Calculated properties

* Sr2NiAuN (space group P4/mmm): r²SCAN N(E) within ~0.2 eV of E$_F$ 0.481 states/eV per atom, direction-averaged ω$_p$ 3.495 eV, in-plane Drude plasma frequency 2.809 eV, c-axis Drude plasma frequency 4.569 eV, bulk resistivity × MFP, directional mean 19.27 10⁻¹⁶ Ω m², bulk resistivity × MFP, basal plane 32.26 10⁻¹⁶ Ω m²
* ZrPtPd2 (space group P4/mmm): HSE12 (remark: doubtful: the average over energy may be far from the value at the Fermi level itself, and can even change the other way) N(E) within ~0.2 eV of E$_F$ 0.150 states/eV per atom, Fermi-surface average of v$_F$ 5.091 10⁵ m/s
* Ti$_2$Ag (space group I4/mmm, no. 139): r²SCAN N(E) within ~0.2 eV of E$_F$ 0.591 states/eV per atom, Fermi-surface average of v$_F$ 3.685 10⁵ m/s
* MnIrPtAu (space group Pmmm), on the lattice of TiIrPtAu: GGA-PBEsol N(E) within ~0.2 eV of E$_F$ 1.010 states/eV per atom, Fermi-surface average of v$_F$ 3.200 10⁵ m/s, spin polarisation near the Fermi level 35.05 %, highest spin moment of any atom 3.658 μB
* MgPt$_2$Ga (space group I4/mmm, no. 139): MS2 N(E) within ~0.2 eV of E$_F$ 0.206 states/eV per atom, Fermi-surface average of v$_F$ 10.99 10⁵ m/s
* Ti$_2$TaAu (space group Ama2, no. 40): HSE (remark: doubtful: the average over energy may be far from the value at the Fermi level itself, and can even change the other way) N(E) within ~0.2 eV of E$_F$ 0.510 states/eV per atom
* TiVPd$_2$Si$_4$ (space group P4/mmm, no. 123): GGA-PBEsol N(E) within ~0.2 eV of E$_F$ 0.598 states/eV per atom, modulus of rigidity (Hill average) 26.48 GPa, VRH-averaged elastic modulus E 75.58 GPa, elastic modulus C$_{11}$ 186.4 GPa, elastic modulus C$_{12}$ 163.4 GPa, elastic modulus C$_{13}$ 164.4 GPa
* Y3CuAl3Sn2 (space group P-62m): optB88-vdW N(E) within ~0.2 eV of E$_F$ 0.478 states/eV per atom
* ordered In$_{0.5}$Ga$_{0.5}$As$_{0.5}$Sb$_{0.5}$ (space group P3m1, no. 156): r2SCAN+SOC N(E) within ~0.2 eV of E$_F$ 0.060 states/eV per atom
* CaAgSiGe$_2$ (space group I4mm, no. 107): AM05 N(E) within ~0.2 eV of E$_F$ 0.248 states/eV per atom
* C15 NbCr$_2$ (space group Fd-3m, no. 227), +1% biaxial strain in the (001) plane: r²SCAN N(E) within ~0.2 eV of E$_F$ 0.990 states/eV per atom, strain energy E$_s$ 1.803 meV atom⁻¹, mean in-plane stress σ$_∥$ (positive = tensile) 2.092 GPa
* PdCu$_3$ (space group P6$_3$/mmc, no. 194): DFT-LDA N(E) within ~0.2 eV of E$_F$ 0.328 states/eV per atom, energy relative to the I4/mmm phase -0.32 meV atom⁻¹
* Zn3Al (space group P-6m2): GGA-PBEsol N(E) within ~0.2 eV of E$_F$ 0.376 states/eV per atom, direction-averaged ω$_p$ 9.793 eV, in-plane Drude plasma frequency 9.158 eV, c-axis Drude plasma frequency 10.95 eV, bulk resistivity × MFP, directional mean 6.614 10⁻¹⁶ Ω m², bulk resistivity × MFP, basal plane 7.075 10⁻¹⁶ Ω m²
* K$_2$ZrRuO$_6$ (space group Amm2, no. 38): GGA-PBEsol N(E) within ~0.2 eV of E$_F$ 0.292 states/eV per atom, modulus of rigidity (Hill average) 34.03 GPa, VRH-averaged elastic modulus E 85.71 GPa, Poisson's ratio ν$_H$ in the Hill approximation 0.259, aggregate compressional wave velocity V$_P$ 5.120 km/s, transverse elastic wave velocity in the polycrystal 2.919 km/s
* LaAgTe (space group P4/nmm, no. 129), -1.5% uniaxial strain along [100]: GGA-PBEsol N(E) within ~0.2 eV of E$_F$ 0.263 states/eV per atom, strain energy E$_s$ 0.757 meV atom⁻¹, σ$_{uniaxial}$ (tensile > 0) -0.547 GPa
* TiIrSi$_2$ (space group Pmn2$_1$, no. 31): r2SCAN-L N(E) within ~0.2 eV of E$_F$ 0.506 states/eV per atom
* NbPt$_3$ (space group Pm-3m, no. 221), +1% biaxial strain in the (001) plane, other dimensions held: GGA-PBEsol N(E) within ~0.2 eV of E$_F$ 1.377 states/eV per atom, Fermi-surface average of v$_F$ 2.341 10⁵ m/s, strain energy E$_s$ 5.752 meV atom⁻¹, mean in-plane stress σ$_∥$ (positive = tensile) 5.728 GPa
* Ti$_2$RhPtPb$_2$ (space group P-6m2, no. 187), on the lattice of Ti2RhPtAl2: GGA-PBEsol N(E) within ~0.2 eV of E$_F$ 0.643 states/eV per atom
* Al$_3$Ga$_2$N$_4$As (space group R3m, no. 160): r²SCAN N(E) within ~0.2 eV of E$_F$ 0.115 states/eV per atom
* L12 Pt3Ag (space group Pm-3m), -1% uniaxial strain along [110]: HSE (remark: doubtful) N(E) within ~0.2 eV of E$_F$ 0.637 states/eV per atom
* β-molybdenum digermanide (space group I4/mmm, no. 139): rMS-RPBEl N(E) within ~0.2 eV of E$_F$ 0.188 states/eV per atom, Fermi-surface average of v$_F$ 4.069 10⁵ m/s
* LaYSiSe (space group R3m, no. 160), on the lattice of LaYGeSe: HISS N(E) within ~0.2 eV of E$_F$ 0.112 states/eV per atom
* AuCu2Mg (space group I-4m2, No. 119): HSE N(E) within ~0.2 eV of E$_F$ 0.240 states/eV per atom, Fermi-surface average of v$_F$ 13.48 10⁵ m/s
* Ag2Cu3Al2 (space group C2/m), -1% uniaxial strain along [001]: HSE N(E) within ~0.2 eV of E$_F$ 0.230 states/eV per atom, strain energy E$_s$ 0.406 meV atom⁻¹, σ$_{uniaxial}$ (tensile > 0) -0.919 GPa